First-principles data

## beryllium hydride (space group P4₂/mnm)
r2SCAN, harmonic results
softest optical mode frequency at the Γ point (r2SCAN, negative for an unstable mode): 266 cm⁻¹
ω_max(Γ) (r2SCAN, no LO-TO splitting): 1777 cm⁻¹
lowest cell-doubling phonon frequency (r2SCAN, negative if imaginary): 129 cm⁻¹
largest-magnitude imaginary frequency in the r2SCAN phonon spectrum (shown as negative, 0 if none): 0 cm⁻¹
phonon cutoff frequency from r2SCAN: 1777 cm⁻¹
average phonon frequency (r2SCAN): 911 cm⁻¹

## Ti₄N₃Cl₂ (space group P-3m1), spin-orbit: if heavy
linear response in r2SCAN results
electron-phonon mass enhancement parameter λ: 0.61

## (10-12) HgPd surface (space group P6₃/mmc)
r2SCAN results
γ_surf: 0.84 J m-2

## AgNiCoO4 (space group P2/m), temperature: 300
Boltzmann equation in the hybrid HSE06 results
direction-averaged lattice thermal conductivity κ_lat at room temperature from the HSE06 phonon BTE: 53.96 W/m·K
smallest eigenvalue of the HSE06 κ_l tensor at room temperature: 20.84 W/m·K
lattice thermal conductivity anisotropy κ_max/κ_min at room temperature (HSE06): 3.6
mean relative phonon linewidth at room temperature (HSE06): 1.4 %
ratio of coherences' conductivity κ_C to total lattice thermal conductivity at room temperature (Boltzmann equation, HSE06): 0.00 %

## PtMgF₆ (space group R-3)
Boltzmann equation in r2SCAN results
relative coherence contribution to the lattice thermal conductivity at room temperature (BTE, r2SCAN): 2.86 %
ratio of κ_L in the most conductive direction to that in the least conductive at room temperature (Boltzmann transport, r²SCAN): 1.39
worst-direction phonon thermal conductivity k_ph at room temperature (Boltzmann transport, r2SCAN): 9.12 W/m·K
mean relative phonon linewidth at room temperature (BTE, r2SCAN): 2.01 %
directionally averaged lattice contribution to the thermal conductivity at room temperature (DFT, r2SCAN): 10.3 W/m·K

## Ba2TiNbO6 (space group Fm-3m)
r2SCAN results
magnetic moment: 0.00 Bohr magnetons per atom

## KRb₃Te₄ (space group Pbam)
an independent-particle absorption spectrum (r2SCAN+rVV10, shifted to HSE06's gap) results
theoretical blueshift of the optical absorption onset from the electronic band gap: 0.42 eV
birefringence Δn at 589 nm: 0.842
real part of the complex refractive index at 589 nm: 2.54

## W4Re3Ru (space group Im-3m)
r2SCAN results
reflectance at a wavelength of 58.4 nm from time-dependent density functional theory: 44.4 %
reflectance at a wavelength of 30.4 nm from time-dependent density functional theory: 0.47 %
TDDFT absorption depth at 58.4 nm: 4.4 nm
TDDFT absorption depth at 30.4 nm: 17.6 nm

## NiSmBC (space group P4/nmm)
r2SCAN results
theoretical density: 7.61 g/cm3
signed distance to the hull of all other phases (positive above): -19 meV per atom
DOS at E_F: 0.19 per eV per atom

## (101) Al₄Ag₈La surface (space group I4/mmm)
r2SCAN results
γ_surf: 1.10 J m-2

## (211) uranium trisilicide surface (space group Pm-3m)
r2SCAN results
γ_surf: 1.47 J m-2

## SnHfSe₄ (space group P2/m)
HSE06+D3 results
average volume per atom: 24.4 Å³/atom

## (111) BaNa₂O surface (space group P4/nmm)
r2SCAN results
WF: 2.15 eV

## Ti₃AlN₄ (space group Pm-3m)
r2SCAN results
formation energy per atom: -1.70 eV atom⁻¹

## Na3LiPd2H12 (space group P-4m2)
r2SCAN+rVV10 results
shear modulus: 17 GPa
Young's modulus E: 42 GPa

## silver (space group Pmna)
r2SCAN results
theoretical density: 10.26 g/cm3
signed distance to the hull of all other phases (positive above): 27 meV per atom
cohesion energy: 2.84 eV atom⁻¹
DOS at E_F: 0.26 per eV per atom
expt.: Ag (Fm-3m): density 10.5 g/cm³ (bulk); Ag (fcc, Fm-3m): cohesive energy 3 eV per atom

## CaZr(AsO4)2 (space group I-4m2)
r2SCAN results
formation energy per atom: -2.38 eV atom⁻¹

## Nd3ON2 (space group Immm), (010) surface
r2SCAN results
γ_surf: 1.28 J m-2

## CuBiO₂ (space group P2₁/c), spin-unpolarized
r2SCAN+U results
theoretical density: 8.00 g/cm3

## Ag(C3H4N2)2(BF4) (space group P-1)
derived from HSE06, and from the Bethe-Salpeter equation (on r2SCAN's bands, from G0W0's gap), with any spin-orbit correction results
spin-orbit-corrected transition energy of the lowest dipole-allowed exciton: 4.90 eV

## NbTlI₂Br₄ (space group P1)
r2SCAN+rVV10 results
average volume per atom: 36.2 Å³/atom

## NaInSeS (space group R3m)
HSE06 results
theoretical electronic band gap: 2.09 eV

## wurtzite-derived orthorhombic zinc tin nitride (space group Pna2₁)
r2SCAN+rVV10 results
theoretical density: 6.58 g/cm3
signed distance to the hull of all other phases (positive above): -104 meV per atom
cohesion energy: 3.81 eV atom⁻¹

## RhIrSe3 (space group Pca21)
r2SCAN+rVV10 results
formation energy per atom: -0.43 eV atom⁻¹

## BiRuTe (space group P21/c), temperature: 600, bands: hse06, carriers: holes, doping: 19
AMSET without the carriers' screening of phonons (r2SCAN's bands fitted to HSE06's, with spin-orbit coupling) results
Seebeck coefficient calculated with AMSET at 600 K and a hole concentration of 10¹⁹ cm⁻³: 397 μV/K
AMSET power factor S²σ at optimal hole doping at 600 K: 39.4 μW/(cm K²)
maximum p-type power factor along the best axis at 600 K from AMSET: 43.5 μW/(cm K²)
p-type power factor anisotropy at 600 K (AMSET, best-axis peak over worst-axis value at the same doping): 1.3
maximum p-type thermoelectric figure of merit at 600 K (assumed κ_L): 1.27

## β-beryllium chloride
r2SCAN+rVV10 results
theoretical density: 2.14 g/cm3
signed distance to the hull of all other phases (positive above): -1569 meV per atom
cohesion energy: 3.88 eV atom⁻¹
expt.: BeCl2 (phase not stated): density 1.89 g/cm³, cohesive energy 3.66 eV per atom (heats of formation)

## SnCdAgLiSe₄ (space group I-4), temperature: 300
Boltzmann equation in PET-MAD, on a structure that the potential relaxed and DFT didn't results
directionally averaged lattice contribution to the thermal conductivity at room temperature (MLFF + BTE): 1.34 W/m·K
highest principal lattice thermal conductivity at room temperature from the Peierls–Boltzmann equation with a machine-learned force field: 1.39 W/m·K
κ_L along the lowest-κ direction at room temperature (MLIP, BTE): 1.24 W/m·K
MLIP-based Boltzmann-transport lattice thermal conductivity anisotropy (highest/lowest direction) at room temperature: 1.13
isotopically pure mean κ_L at room temperature (MLIP, BTE): 1.35 W/m·K
average phonon linewidth-to-frequency ratio at room temperature from the Boltzmann transport equation with a machine-learned interatomic potential: 2.79 %

## SnSiO₄ (space group P-1)
r2SCAN results
theoretical electronic band gap: 2.27 eV

## (321) Be₃Li₄B₃ surface (space group Im-3m)
r2SCAN results
WF: 2.95 eV

## TaHf₃Ba₄O₁₂ (space group Im-3m)
r2SCAN results
magnetic moment: 0.00 Bohr magnetons per atom

## Mg2Ni9Ge7 (space group P-3m1)
PBEsol results
average volume per atom: 14.0 Å³/atom

## SnCa₂GeTe₄ (space group Cmmm)
r2SCAN+rVV10 results
magnetic moment: 0.00 Bohr magnetons per atom